DFT results

At the DD-r2SCAN level, a vacancy of Zr in ZrSiO4 [I41/amd] (net spin 1 μB at charge -3 and 0 μB at charge -4) (remark: one charge is never the lowest (negative U); such values missed their lab check) shows a spectral width of the emission at T = 0 K (e⁻ capture, initial q = -3) of 0.70 eV. According to RPBE//rev-vdW-DF2, Co(CH2CHCH2)(CO)3* dissociation into Co(CH2CHCH2)(CO)2* and CO* on the Co/Si-terminated CoSi2(110) surface (remark: this method puts whole depositions too far uphill; an adsorbed state has a lower form, perhaps behind a barrier) has a reaction energy with each species adsorbed separately of -2.10 eV. According to ωB97M-V/SMD//B3LYP-D4, the third transition state of the wet etch of GeO by aqueous F⁻, for cleavage of the Ge-O bond of the cluster Ge(OH)-OGeOH (3 further explicit waters, etchant at 1 mol/L, associative path; at this point: 2 H transfers) has a WBI of the Ge–O bond to the leaving group of 0.53, a partial charge on the central Ge from IAO population analysis of 0.80 e and a q_IAO(leaving O) of -0.83 e. According to harmonic transition-state theory on r2SCAN+rVV10//rev-vdW-DF2, the reaction HCOOH* → COOH* + H* on Mo(321) precovered with 1.2 PhEt per nm² (1.67 nm² cell, PhEt: ethylbenzene) (remark: the same calculation in rev-vdW-DF2 missed its lab check on clean surfaces' barriers) has a log10 of the forward rate constant in s⁻¹ at 200 °C of 9.8, a log10 of the forward rate constant in s⁻¹ at 300 °C of 10.3, a log10 of the forward rate constant in s⁻¹ at 400 °C of 10.7 and a log₁₀(k_−1/s⁻¹), reverse step, per site with θ = 1 for each reacting adsorbate, T = 300 °C of 3.2. According to PBEsol ΔSCF on r2SCAN+rVV10 geometries, a surface Ti atom (bonded to 5 O and H; 0.8 Å below the adsorbate-free surface's top heavy atom) beside intact adsorbed SiHMe3 on bare, unpassivated (101) surface of the anatase polymorph of TiO2 (adsorbed at an areal density of 0.86/nm²) (remark: its lab check passed, but had no case like this; less sure for a transition metal in a compound) has a Ti 2p3/2 core-level shift with respect to the substrate line of -0.12 eV. According to RPBE on rescaled r2SCAN geometries, a carbon interstitial defect in MoP [P-6m2] (ground-state site, C source: CH4, by-product: H2) (remark: not checked against measurements) has a dissolution energy neglecting zero-point vibrations of 5.14 eV and a ΔE_sol (with r2SCAN ZPE correction) of 4.59 eV. At the HISS level, Al on Si's site next to a vacancy of O in alpha-quartz SiO2 [P3221] (net spin 0 μB at charge +1 and 1 μB at charge 0, in a metastable form at charge 0) (remark: one charge is never the lowest (negative U); from an extrapolated curve; such values missed their lab check) shows a structural relaxation energy of the q = 0 state from the atomic positions of the q = +1 state of 2.08 eV. At the r2SCAN on HSE06 geometries level, chromium at the germanium position in argutite (GeO2) (charge +1, spin 1/2, about D2h symmetry, nucleus: Ge with 6 O at 1.86 to 1.90 Å, 2.89 Å from the atom with the most spin, mean of 2 alike) (remark: the isotropic part lacks core polarization) shows a ⁷³Ge Fermi contact hyperfine interaction of -29.7 MHz and a ⁷³Ge dipolar hyperfine constant T (A∥ = a_iso + 2T) of -0.79 MHz. At the optB88-vdW//rev-vdW-DF2 level, the elementary step MoI4* → MoI3* + I* on the Si termination of Mo3Si(110) at 7.4 nm⁻² Cl precoverage (supercell area of 1.35 nm²) (remark: the same calculation in rev-vdW-DF2 missed its lab check on clean surfaces' barriers; the layer rearranges into a higher form than its reference, and a lower one may exist; it binds differently on the clean surface) shows a change in apparent activation energy relative to the clean surface, both measured from the gas phase of 2.74 eV. At the LAK on r2SCAN geometries level, an In atom (bonded to 6 O; 2.74 Å from the defect) at interstitial H (charge +1; as a hydroxyl; nearest metals Zn at 2.2 Å, In at 2.5 Å, In at 2.7 Å, Zn at 2.8 Å and Zn at 2.9 Å) in amorphous indium zinc oxide with an atomic In:Zn ratio of 1:2 (remark: such values missed their lab check, which had only other elements; a learned potential made the glass) shows a C_Q(¹¹⁵In) of -288 MHz. At the rev-vdW-DF2//r2SCAN+rVV10 level, the etch step (*N)SiF3 + HF(g) + H2O(g) → *NH + H2O(g) + SiF4(g) (HF breaking the last Si-N back bond, with H2O as the proton's relay; once the site has reacted with 2 HF; the site also has a dative bond) on β-Si3N4(0001) terminated with 6.0 NH2/nm² and 6.0 NH/nm² (1.50 nm² supercell) (remark: r2SCAN+rVV10 missed its lab check on barriers; the reference surface relaxed to a lower form) shows an Ea from the adsorbed state of 1.29 eV, a transition state energy with respect to the separated reactants of -0.14 eV, an activation energy of the reverse reaction, measured from the adsorbed products of 1.69 eV and an Ea,overall (largest rise from any state to a later one, incl. desorption) of 1.29 eV. At the HSE06 (partly with r2SCAN force constants) + T-matrix and Boltzmann transport level, Cu on Zn's site in wurtzite ZnO [P63mc] (charge +1, 2 unpaired electrons, no free-carrier scattering, 1e20 defects/cm³) (remark: the same calculation in r2SCAN missed its lab check on dopants that give free carriers; the defect's scattering is probably a little low; leaves out scattering by the defect's spin or reorientation; the change in the bonds probably reaches beyond the atoms calculated; from a small supercell, whose images affect the defect strongly; the longest shear waves are probably too slow) shows a mean phonon relaxation rate due to defect scattering at 0.5 THz of 0.11 ns⁻¹ and a mean phonon relaxation rate due to defect scattering at 1 THz of 1.7 ns⁻¹. At the ωB97M-V//r2SCAN+rVV10 level, the reaction Al(OCH3)* + CH3OH(g) → Al(OCH3)2* + H* (on O) at a top Al atom (originally bonded to 3 O) on clean a-Al2O3 (1.11 nm² supercell) (remark: not checked against measurements; one patch of a glass that a learned potential made) shows a ΔE_rxn for the ligand-uptake step of -2.03 eV. At the r2SCAN+rVV10 level, SnSSe stacked AbC BaC on a SnS2 layer, its Se side down and S side up (Se-Sn-S) (stacking written from the bottom layer up, anion sites capitalized, lattice mismatch fully accommodated by strain) (remark: not checked against measurements) shows a VBM at Γ relative to the vacuum level above of -6.541 eV, a contribution of layer 1 from the bottom to the valence band maximum of 0.00 %, a contribution of layer 2 from the bottom to the valence band maximum of 100 %, a CBM energy at the M point referenced to the top-surface vacuum level of -5.525 eV, a proportion of the conduction-band-edge state localised in layer 1 from the bottom of 88 % and a proportion of the conduction-band-edge state localised in layer 2 from the bottom of 12 %. According to r2SCAN meta-GGA, P bound to the N vacancy in TiN [Fm-3m] (phosphorus with 6 Ti in its first coordination shell) (remark: not checked against measurements; the small cell strains the interstitial, raising its energy) has a ZPE-uncorrected E_bind(P_i–vacancy) with attraction taken as positive of 6.97 eV and an Eb of interstitial P to the vacancy (with ZPE, Eb > 0 for attraction) of 6.97 eV. At the PW6B95-D3(BJ)//ωB97X-D3(BJ) level, the reactant complex of the gas-phase abstraction Ir(acac)(cod) + CH3 → Ir(CH3C(O)CHC(CH2)O)(cod) + CH4 (doublet; acac: acetylacetonate, cod: 1,5-cyclooctadiene) (remark: not checked against measurements) shows an enthalpy relative to the separated reactants at 298 K of -68.6 kJ/mol. At the r2SCAN meta-GGA level, a lithium–cadmium defect pair (Li_{i}–Cd_{Ga}) in hexagonal GaN (charge state 0) (remark: such values missed their lab check, which had only other elements) shows an average change in gallium 2p binding energy from its perfect-crystal value for 4 atoms 2.7 Å from the defect center (initial-state approximation) of 0.15 eV, a Ga 2p XPS binding energy shift from the pristine host (initial-state approximation, one atom 3.6 Å away from the defect center) of 0.33 eV, a Ga 2p XPS binding energy shift from the pristine host (initial-state approximation, one atom 4.0 Å away from the defect center) of -0.20 eV and a Ga 2p XPS binding energy shift from the pristine host (initial-state approximation, one atom 4.2 Å away from the defect center) of -0.15 eV. At the PBEsol ΔSCF on r2SCAN+rVV10 geometries level, an N atom (bonded to 2 C and Zr) of intact adsorbed Zr(NMe2)4 on bare TiSi2 (001) substrate (C54 phase) (adsorbed at an areal density of 0.64/nm²) (remark: its lab check passed, but had no case like this; the thin slab distorts; the surface is metastable, as it has a lower form; a bond of the surface opens; the hole is probably overscreened in this small cell; a charge-transfer final state, so the main line may lie higher) shows a N 1s binding energy (referenced to the Fermi level, calibrated to one measured line) of 398.37 eV. According to harmonic transition-state theory on rev-vdW-DF2, the reaction Zr(C2H5)F3* → Zr(C2H4)F3* + H* on Al-terminated D023-ZrAl3(110) (remark: this method missed its lab check on barriers; the barrier may be too low, as DFT didn't follow the whole path) has a log10 of the forward rate constant in s⁻¹ at 200 °C of 7.9, a log10 of the forward rate constant in s⁻¹ at 300 °C of 8.8, a log10 of the forward rate constant in s⁻¹ at 400 °C of 9.4 and a log₁₀(k_−1/s⁻¹), reverse step, per site with θ = 1 for each reacting adsorbate, T = 300 °C of 8.6. According to PBEsol on r2SCAN geometries, bismuth at the titanium position in TiB2 [P6/mmm] (remark: not checked against measurements; may not be converged with the cell's size) has a defect formation energy of dissolved Bi, chemical potentials fixed by bulk Bi and bulk Ti of 10.62 eV. According to RPBE//rev-vdW-DF2, the reaction 2 Mo((CH3)3CN)2(N(CH3)2)2(g) + 29/2 (CH3)2NNH2(g) → Mo2N(s) + 36 CH2NH(g) + 17 CH4(g) (remark: this method missed its lab check, putting depositions too far uphill) has a ZPE-uncorrected reaction energy (electronic energies only) of 6.13 eV, a Gibbs reaction energy at 200 °C, all gases at 1 bar each of -25.50 eV, a Gibbs reaction energy at 300 °C, all gases at 1 bar each of -31.29 eV and a Gibbs reaction energy at 400 °C, all gases at 1 bar each of -37.00 eV. At the ωB97M-V/C-PCM//B3LYP-D4 level, aqueous Ga-N scission with HF as the etching species (Ga(NH2)2(NH3)-NHGa(NH2)2(NH3) cluster for GaN) (3 additional explicit H₂O, etchant at 1 mol L⁻¹, path starting with binding of the new group at the metal center) (remark: this method missed its lab check; the change with temperature is unreliable; the metal has fewer neighbors than in many solids, so may react far more easily than its film; the metal may hold too few waters; ωB97M-V's barriers on metals are below measured ones; forms with a further bridge, which can be much lower, were left out) shows a log10 of the Eyring rate constant per bond (s⁻¹) at 80 °C and 1 M etchant of 3.3. According to r2SCAN meta-GGA, an In atom (neighbours O at 2.09, 2.14, 2.15, 2.25 and 2.33 Å; nearest metal Zn at 3.09 Å; 2.21 Å from the defect) at an O vacancy with one H 3.1 Å away (charge 0; as H on metal; the missing O was bonded to 3 In and 1 Zn; the metals nearest to the vacant site are In at 1.8 Å, In at 2.2 Å, In at 2.2 Å, In at 3.4 Å and In at 3.5 Å) in amorphous indium zinc oxide with an atomic In:Zn ratio of 2:1 (remark: not checked against measurements; a learned potential made the glass; the structure isn't a minimum in HSE06; this method's Ga and In couplings were 30 to 70% too small in two measured radicals; the isotropic part lacks core polarization; this form is never the stable one in HSE06) has a Fermi contact term for ¹¹⁵In of 191 MHz, a ¹¹⁵In hyperfine coupling tensor principal component (smallest in magnitude) of 180 MHz, an intermediate-magnitude principal value of the ¹¹⁵In hyperfine tensor of 182 MHz and a largest-magnitude eigenvalue of the In-115 hyperfine matrix of 212 MHz. According to r2SCAN on HSE06 geometries, a selenium–platinum defect pair (Se_{Si}–Pt_{Si}) in diamond cubic Si [Fd-3m] (charge +1, spin 1/2, about C1 symmetry, nucleus: Si with 4 Si at 2.35 to 2.38 Å, 3.85 Å from the atom with the most spin) (remark: sensitive to the k-mesh; rough, as it's sensitive to the k-mesh; the isotropic part lacks core polarization) has an isotropic HFCC of ²⁹Si of -35.4 MHz and a ²⁹Si anisotropic HFCC A_aniso (A∥ = A_iso + 2A_aniso) of -4.35 MHz. According to r2SCAN meta-GGA, H interstitial near the amorphous La2O3/amorphous SiO2 interface (3.0 Å deep in amorphous La2O3 measured from interface 2, +1 state with 1 La and 1 O neighbours, -1 state with 3 La neighbours, EF = E_VBM of a-La2O3, relative to free H2 molecules) (remark: one site in one model; the H stays a proton, with its electrons on the stack's own atoms; not converged with the cell's size; not checked against measurements) has an E_form(q = 0) of 1.52 eV. According to r2SCAN meta-GGA, a carbon–phosphorus defect pair (C_{i}–P_{C}) in 4H-SiC [P63mc] (at a hexagonal (h) C lattice site, total spin moment 1 μB in the 0 charge state and 0 μB in the -1 charge state) (remark: such values missed their lab check) has a structural relaxation energy of the q = 0 state from the atomic positions of the q = -1 state of 0.38 eV, a S (q = 0, from the q = -1 geometry) of 6.1, an effective phonon energy at charge 0, 0/-1 configuration coordinate of 56 meV, a structural relaxation energy of the q = -1 state from the atomic positions of the q = 0 state of 0.35 eV, a S (q = -1, from the q = 0 geometry) of 5.3 and an effective phonon energy at charge -1, 0/-1 configuration coordinate of 57 meV. At the PBE0-D3(BJ) on r2SCAN+rVV10 geometries level, the reaction Al-N + H2 → Al-H + H-N of one molecule with one Al-N bond in Al3O3N (amorphous) (local geometry of one 1.92 Å bond selected for an energetically low transition state: target Al linked to 1 O and 3 N, outgoing N to 4 Al with back bonds at 101°, 106° and 133° to the reacting bond) (remark: barely checked against measurements; a learned potential made the glass; other bonds change too; probably about 0.2 eV too low, to judge by coupled cluster on molecules; the search is unsure in glasses with a metal) shows a relative TS energy ΔETS (w.r.t. the gas-phase reactant and guest-free glass) of 1.35 eV and an activation barrier ΔE‡ referenced to the molecule's most stable precursor state at the bond of 0.80 eV. At the HSE06 hybrid DFT level, titanium at the lanthanum position in hexagonal La2O3 [P-3m1] (net magnetization 1 μB (q = 0), 0 μB (q = -1), metastable geometry for q = 0) (remark: the spin is unsure; a lower electronic state was found; one vibration describes it poorly; the host also self-traps holes; such values missed their lab check) shows a luminescence band width at 0 K for capture of a hole by the defect with charge -1 of 0.37 eV. According to r2SCAN on HSE06 geometries, Se on O's site in monoclinic HfO2 [P21/c] (charge +3, spin 1/2, on the O site with 3 Hf at a mean 2.08 Å, about C1 symmetry) (remark: this charge is never the stable one) has a spin population summed over all Hf atoms of 0.05 electrons, a spin population summed over all O atoms of 0.50 electrons and a spin population summed over all Se atoms of 0.45 electrons. At the r2SCAN meta-GGA level, an O atom (bonded to 1 In, 1 Ga and 1 Zn; 3.22 Å from the defect) at interstitial H (charge -1; as H on metal; nearest metals Zn at 1.8 Å, In at 2.0 Å, Zn at 2.0 Å, Ga at 3.1 Å and Zn at 3.6 Å) in amorphous InGaZnO_x (In/Ga/Zn molar ratio 1/3/2) (remark: such values missed their lab check; a learned potential made the glass; usually not the lowest form at this charge; includes a lasting rearrangement of the glass) shows a NQCC C_Q for ¹⁷O of 5.10 MHz and a ηQ of 0.49. At the r2SCAN meta-GGA level, an O atom (bonded to 2 Ga and 2 Zn at 1.85 to 2.25 Å) in amorphous Ga-Zn oxide (Ga:Zn = 1:1) (defect-free, quenched sample 4) (remark: such values missed their lab check; a learned potential made the glass) shows a NQCC C_Q for ¹⁷O of -3.46 MHz and a ηQ of 0.87. At the TASK level, an O vacancy with added NH near the interface of amorphous Al2O3 on amorphous InGaZn4O7 (in the amorphous Al2O3, 0.2 Å away from interface 1) (remark: one site in one model; one charge is only metastable; the passivant doesn't stay bonded at the defect; the same calculation in HSE06 missed its lab check) shows an ε(0/-2) − E_VBM, a-InGaZn4O7 of 2.79 eV.